DFT results

substitutional Sn at the Zr site 4.3 Å below the Si-terminated ZrSi2(021) surface, setting with b > a > c
functional: rev-vdW-DF2
remark: this method missed its lab check on pure metals
substitutional defect formation energy with chemical potentials from solid α-Sn and solid Zr: 5.14 eV

Br in place of one Ti atom 2.8 Å below the Si/Ti-terminated C54-TiSi2(131) surface, axes a < b < c, Br relaxes off the site
functional: rev-vdW-DF2
remark: this method missed its lab check on pure metals; a host atom moved far off its site; metastable, as a structure with a displaced host atom lies over 1 eV lower
energy to replace one titanium atom with bromine, referred to gaseous HBr less half a molecule of H2 and to solid titanium: 4.98 eV

substitutional H at a top-layer Si site of the Si-terminated tetragonal MoSi2(112) surface, H in a side position in the vacancy, including vacancy formation
functional: rev-vdW-DF2
remark: this method missed its lab check on pure metals
energy to substitute H for Si, with H from ½ H2(g) and Si returned to Si(s): 0.54 eV
seg. energy (ref. like site at depth 4.4 Å, negative favors this site): -1.84 eV

Ni/Si-terminated NiSi(010) with one Si atom in the outermost plane replaced by In, lattice constants ordered b < a < c
functional: r²SCAN+rVV10 on rescaled rev-vdW-DF2 geometries
remark: the same calculation in rev-vdW-DF2 missed its lab check on pure metals
substitutional impurity formation energy (μ_In set by gaseous InH3 minus 3/2 H2, μ_Si by bulk solid Si): -2.36 eV
seg. energy (ref. like site at depth 5.0 Å, negative favors this site): -1.72 eV